{"formula": "Ag4PtSe3", "sg": "P-1", "xc": "r²SCAN+rVV10", "theoretical density [g cm⁻³]": 9.10, "energy relative to competing phases [meV/atom]": 43, "E_coh per atom [eV/atom]": 3.53}
{"formula": "ThZr2S6", "sg": "P31m", "xc": "r²SCAN+rVV10", "theoretical density [g cm⁻³]": 4.49, "E_coh per atom [eV/atom]": 5.93}
{"formula": "AlC", "sg": "R-3m, #166", "xc": "r²SCAN+rVV10", "theoretical density [g cm⁻³]": 2.83, "energy relative to competing phases [meV/atom]": 67, "E_coh per atom [eV/atom]": 5.86}
{"formula": "GdSc3O6", "sg": "Pc, #7", "xc": "DFT (r2SCAN)", "theoretical density [g cm⁻³]": 5.30, "energy relative to competing phases [meV/atom]": 35, "E_coh per atom [eV/atom]": 7.11}